{"compound": "tetragonal Ca₂Sb", "space_group": "I4/mmm", "method": "r2SCAN+rVV10", "formation enthalpy [eV/atom]": -1.07}
{"compound": "monoclinic VRuLa₂O₆ (010)", "space_group": "P2₁/c", "method": "DFT-r2SCAN", "VBM depth below vacuum [eV]": 3.92}
{"compound": "monoclinic Mo₆Mg₂BiCeO₂₄ (001)", "space_group": "P2₁", "system": "on: anion", "method": "DFT-r2SCAN", "energy of adsorption Ead of H bound to an anion [eV]": -2.86}
{"compound": "monoclinic Mo₂WNb₂O₁₄", "space_group": "Cm", "method": "DFT-HSE06", "calculated band-gap energy [eV]": 3.16}
{"compound": "tetragonal ZrHf₂N₄", "space_group": "I4̄2d", "method": "DFT-r2SCAN", "mean atomic volume [A^3/atom]": 10.9}
{"compound": "Rb2Ti6O13", "space_group": "C2/m", "method": "DFT-r2SCAN", "stabilization energy due to electron self-trapping [eV]": 0.33, "separation between the self-trapped electron level and the bottom of the conduction band [eV]": 0.79, "Ti-centered electron polaron level depth [eV]": 0.79}
{"compound": "orthorhombic Sr₂(CO₃)(OH)₂ (001)", "space_group": "Cmcm", "method": "HSE06, as a correction to r2SCAN+rVV10", "HSE06 ionisation potential (IP) [eV]": 4.96, "depth of the HSE06 conduction band edge below the vacuum level at the most stable surface [eV]": -0.18}
{"compound": "hexagonal Ni₄MgO₅", "space_group": "P6₃/mmc", "method": "r2SCAN+U", "formation enthalpy [eV/atom]": -1.58}
{"compound": "ZnMn12Al7Si11O44(AsO4)", "space_group": "P1", "system": "element: Mn", "method": "PBEsol+U+V", "mean linear-response U [eV]": 5.81, "mean linear-response V (metal–ligand) [eV]": 0.50, "fraction of d character at the top of the valence band in PBEsol+U+V [%]": 17}
{"compound": "GeWO4", "space_group": "C2/m", "system": "start: r²SCAN", "method": "GW (G0W0@r2SCAN)", "calculated band-gap energy [eV]": 1.19}
{"compound": "Zr2Ge", "space_group": "I4/mcm", "system": "(001) surface", "method": "DFT-r2SCAN", "E_vac − EF [eV]": 4.18}
{"compound": "orthorhombic ZnLi₄TeO₆", "space_group": "Fddd", "system": "ion: O, by: vacancy, directions: 1", "method": "HSE06 (on a learned potential's structures, which DFT didn't relax again where its forces were small, with any size correction from that potential's own relaxations, and in HSE06's lattice)", "remark": "here with no correction for the supercell's size", "HSE06 hybrid-functional diffusion barrier of oxygen vacancies along the easiest route [eV]": 2.43}
{"compound": "KNaAg4V2O8", "space_group": "P-1", "method": "r2SCAN+rVV10", "net magnetic moment μ [μB/atom]": 0.00}
{"compound": "Co2Pt9", "space_group": "C2/m", "method": "DFT-r2SCAN", "highest magnetic moment on any atom [Bohr magnetons]": 2.31, "saturation magnetization [T]": 0.53, "absolute value of the spin polarization at EF [%]": 18, "energy of the lowest non-ferromagnetic order relative to the ferromagnetic state [meV per magnetic atom]": 29}
{"compound": "trigonal WTiCS₂", "space_group": "P3m1", "method": "r2SCAN+rVV10", "bulk modulus [GPa]": 83}
{"compound": "orthorhombic Al₂FeWSi₂", "space_group": "Pmma", "system": "interstitial H atom (Hᵢ)", "method": "DFT-r2SCAN", "binding energy of a single interstitial H atom [eV]": -0.59, "relaxation volume Ω_rel of an interstitial hydrogen atom [Å^3]": 4.2, "change in total magnetic moment of the cell on adding one H atom [Bohr magnetons]": 0.67}
{"compound": "cubic OsRuSi₂", "space_group": "Fm3̄m", "method": "DFT-r2SCAN", "formation enthalpy [eV/atom]": -0.50}
{"compound": "B-Nb2O5", "space_group": "C2/c", "method": "the study of doping limits (r2SCAN, against HSE06's band edges)", "p-type pinning energy relative to the VBM [eV]": 1.81, "depth of the n-type pinning level below the bottom of the conduction band [eV]": -0.35}
{"compound": "9R-barium ruthenium trioxide", "space_group": "R3̄m", "method": "DFT-PBEsol", "ρ_calc [g/cm³]": 7.10, "E_hull (compound itself excluded from the hull) [meV per atom]": -25, "density of states at the Fermi energy [per eV per atom]": 0.47}
{"compound": "ilmenite-type ZnTiO3", "space_group": "R-3", "system": "(0001) surface, slab: large", "method": "RPBE", "ΔE_H₂O* (RPBE) [eV]": -0.44, "ΔE_NH₃* (RPBE) [eV]": -0.74, "difference in adsorption energies ΔΔE_ads(H₂O − NH₃) at the RPBE level [eV]": 0.30}
{"compound": "HfTa2B2C2", "space_group": "P63/mmc", "method": "DFT-r2SCAN", "net magnetic moment μ [μB/atom]": 0.00}
{"compound": "Al38VN39", "space_group": "P31m", "system": "(0001) surface", "method": "DFT-r2SCAN", "surface energy [J/m2]": 2.18}
{"compound": "rhombohedral InScNa₂Se₄", "space_group": "R3̄m", "method": "DFT-r2SCAN", "ρ_calc [g/cm³]": 4.61, "cohesion energy [eV/atom]": 3.76}
{"compound": "hexagonal BiNi₄Sb₃", "space_group": "P6̄m2", "method": "DFT-r2SCAN", "modulus of rigidity [GPa]": 54, "Young's modulus (Y) [GPa]": 140}